compound  method  minimum adsorbate–surface C–W distance [Å]  minimum adsorbate–surface H–W distance [Å]  longest carbon-hydrogen bond length in the adsorbate [Å]  max. C-C bond length (adsorbate) [Å]
W(110) with adsorbed CH₃CCH₃  rev-vdW-DF2  2.20  1.95  1.21  1.53